First-principles data

Compound; Case; Functional; Remark; ¹¹⁵In Fermi contact hyperfine coupling [MHz]; Smallest-magnitude eigenvalue of the In-115 hyperfine matrix [MHz]; Principal hyperfine parameter A_ii of ¹¹⁵In (second largest in magnitude) [MHz]; Largest-magnitude principal value of the ¹¹⁵In hyperfine tensor [MHz]
a-InGaZnO₄ (low density, 5.53 g/cc); "In atom (neighbours O at 2.11, 2.19, 2.21 and 2.38 Å; H at 2.10 Å; nearest metal Ga at 3.03 Å; 1.94 Å from the defect) with the most spin in its sphere at an O vacancy holding one H (charge 0; as H on metal; the missing O was bonded to 2 In and 1 Ga; nearest metals In at 1.9 Å, Ga at 2.0 Å, In at 2.2 Å, Zn at 3.9 Å and Zn at 3.9 Å)"; LAK on r2SCAN geometries; "not checked against measurements; a learned potential made the glass; the isotropic part lacks core polarization; this form is never the stable one in HSE06"; 2350; 2281; 2287; 2481
amorphous In-Ga-Zn oxide (In:Ga:Zn = 1:2:1); "In atom (neighbours O at 2.06, 2.09, 2.10, 2.13, 2.30 and 2.62 Å; nearest metal Ga at 2.95 Å; 4.78 Å from the defect) at an O vacancy (charge +1; the missing O was bonded to 1 In, 2 Ga and 1 Zn; nearest metals Ga at 1.8 Å, In at 1.9 Å, Ga at 2.1 Å, Zn at 2.5 Å and Zn at 3.5 Å)"; LAK on r2SCAN geometries; "not checked against measurements; a learned potential made the glass; the isotropic part lacks core polarization; this form is never the stable one in HSE06"; 25.0; 23.7; 23.7; 27.5
amorphous In-Ga-O with In:Ga = 1:2; "In atom (neighbours O at 2.07, 2.09, 2.11, 2.18 and 2.44 Å; nearest metal Ga at 3.12 Å; 2.35 Å from the defect) at an O vacancy (charge +1; the missing O was bonded to 2 In and 1 Ga; nearest metals Ga at 1.7 Å, In at 2.0 Å, In at 2.3 Å, Ga at 3.4 Å and Ga at 3.4 Å)"; LAK on r2SCAN geometries; "not checked against measurements; a learned potential made the glass; the isotropic part lacks core polarization; this form is never the stable one in HSE06"; 62.0; 57.0; 59.0; 70.0
In₂O₃ with an amorphous structure; "In atom (neighbours O at 2.09, 2.13, 2.15, 2.19, 2.24 and 2.47 Å; nearest metal In at 3.27 Å; 5.08 Å from the defect) at an O vacancy (charge +1; the missing O was bonded to 4 In; nearest metals In at 2.0 Å, In at 2.3 Å, In at 2.4 Å, In at 2.8 Å and In at 4.0 Å)"; r2SCAN; "not checked against measurements; a learned potential made the glass; it may ionize in a larger cell; this method's Ga and In couplings were 30 to 70% too small in two measured radicals; the isotropic part lacks core polarization; this form is never the stable one in HSE06"; 103; 98.0; 100; 112